Simulation summary

H–I bond scission in adsorbed HI to give adatoms on fluorine-precovered Ru(0001) (11.8 F atoms/nm²), 1.02 nm² cell by RPBE//rev-vdW-DF2 (remark: not checked against measurements) -> reaction energy (each species adsorbed separately) -0.89 eV
reaction Si3H8* → SiH3SiH2* + SiH3* on Si-terminated PtSi(011) (axes b < a < c) precovered with 6.3 Cl per nm², 1.58 nm² cell by rev-vdW-DF2 (remark: not checked against measurements; the surface itself rearranges) -> reaction energy (each species adsorbed separately) -0.05 eV